F_O defect in a-In-Ga-Zn-O with a cation ratio of In:Ga:Zn = 3:2:1, O site, first shell in the undefected cell: 2 Ga at 1.88, 1.89 Å + 2 In at 2.25, 2.29 Å by HSE (remark: a learned potential made the glass; not checked against measurements; one site in one model) → Fermi level, counted upwards from the conduction band minimum, at which the ion takes two electrons and parts into a neutral O vacancy and a distant ion (charge +1) 0.67 eV
ferroelectric Pca2_1 HfO₂(001) film sandwiched between Ir(111) electrodes under short-circuit conditions, 8 cation monolayers, single-domain state, abrupt contacts to face-centred cubic Ir strained onto the film, P defined relative to centrosymmetric cubic fluorite by LDA on r2SCAN+rVV10 geometries (remark: not checked against measurements; the electrode is strained by up to 6.4%) → out-of-plane E-field in the film (negative if depolarizing) 1.6 MV/cm
Ni(PF₃)₄ on Al/Ni-terminated NiAl(110) by rev-vdW-DF2 (remark: this method missed its lab check on binding energies) → harmonic ΔG_ads at 200 °C, 10 Pa 0.87 eV, harmonic ΔG_ads at 300 °C, 10 Pa 1.13 eV, harmonic ΔG_ads at 400 °C, 10 Pa 1.39 eV
Ru (P6₃/mmc, no. 194), sheared along [0001] on (112̄0), cell otherwise free to relax by r²SCAN (remark: not checked against measurements; approximate; only a few wavevectors were tested) → true stress at the onset of the first instability (soft phonon mode) 17.9 GPa, critical engineering shear strain γc for the first lattice instability 10.6 %
a-Al₂O₃ on a-InGaZn₄O₇, Zn atom (bonded to 3 O at 1.97 to 2.11 Å and 1 N at 2.05 Å; bonded to the added N; 0.4 Å into the amorphous InGaZn4O7 from the interface) at an O vacancy with 2 N in place of 2 O beside it (charge +3; spin moment 1 μB; 0.8 Å into the amorphous Al2O3 from the interface) in a stack by HSE06 ΔSCF (remark: atoms' shifts narrowly missed their lab check; one small model of the interface; the mean of any spin-split line; includes a wider rearrangement of the stack; atoms move off their sites) → defect-induced shift in the Zn 2p binding energy of the same atom 0.86 eV
GaAl3P4 (P-43m), vanadium (V, which isn't a vacancy) on Al's site, an ordered alloy by DD-RSH-CAM (remark: this method missed its lab check) → highest stable charge state 0.00 e, q_min (lowest stable charge state) -1 e
Pb substituting for Au at the Σ7 (321)[-111] symmetric tilt grain boundary in fcc Au, one Pb atom per 0.32 nm² of boundary, pulled along its normal at 0 K with the lateral lattice held, 44-site bicrystal 5.1 Å across at its narrowest with boundaries 12 Å apart, strain counted from the clean bicrystal's length by r²SCAN → most-stretched Au–Au bond length at 0% strain 3.07 Å, r_void (largest void, to the closest nucleus) at 0% applied strain 2.2 Å, r_void (largest void, to the closest nucleus) at 18% applied strain 2.6 Å, maximum transverse slip between neighbouring atoms at 18% strain 3.6 Å
baddeleyite-type HfO₂, Ti_Hf–Hᵢ pair, net spin moment: 0 μB for charge +1, 1 μB for charge 0, metastable defect configuration for charge +1 by HSE (remark: such values missed their lab check) → structural relaxation energy of the q = +1 state from the atomic positions of the q = 0 state 1.02 eV, Huang–Rhys factor in charge state +1, starting from the geometry of charge state 0 19, effective vibrational energy ħΩ of the charge +1 state along the +1/0 configuration coordinate 47 meV, structural relaxation energy of the q = 0 state from the atomic positions of the q = +1 state 1.06 eV, Huang–Rhys factor in charge state 0, starting from the geometry of charge state +1 21, effective vibrational energy ħΩ of the charge 0 state along the +1/0 configuration coordinate 45 meV
Hf(NMe2)4 adsorbed on β-Si3N4(0001) with 6.0 Cl and 6.0 NH per nm², 0.67 intact molecules per nm² by r2SCAN+rVV10 → minimum non-bonding separation of adsorbate Hf from surface Cl 4.23 Å, largest change in Hf-N bond length on adsorption 0.020 Å
the reaction CH3C(CH2)NH2* → CH2C(CH2)NH2* + H* on Ni/Si-terminated NiSi(010) (axes b < a < c) by rev-vdW-DF2 (remark: this method missed its lab check; a much lower path may exist) → barrier height from the adsorbed reactant to the transition state 1.53 eV, transition-state energy relative to the gas-phase reactant -0.88 eV
amorphous In-Ga-Zn oxide (In:Ga:Zn = 2:1:3), In atom (neighbours O at 2.06, 2.08, 2.16, 2.25 and 2.40 Å; nearest metal Zn at 3.23 Å; 2.36 Å from the defect) at interstitial H (charge +1; as a hydroxyl; nearest metals In at 2.4 Å, Zn at 2.4 Å, Zn at 2.5 Å, Zn at 2.6 Å and Zn at 2.7 Å) by r²SCAN (remark: such values missed their lab check, which had only other elements; a learned potential made the glass) → QCC C_Q for In-115 -222 MHz, quadrupolar asymmetry 0.87
amorphous Ga2O3, Ga atom (bonded to 5 O; to 4 O without the defect; 3.64 Å from the defect) at an O vacancy (charge 0; the missing O was bonded to 3 Ga; nearest metals Ga at 1.4 Å, Ga at 1.7 Å, Ga at 2.3 Å, Ga at 3.3 Å and Ga at 3.4 Å) by r²SCAN (remark: such values missed their lab check; a learned potential made the glass; includes a lasting rearrangement of the glass) → ⁷¹Ga quadrupole coupling constant (C_Q) -23.6 MHz, quadrupolar asymmetry 0.20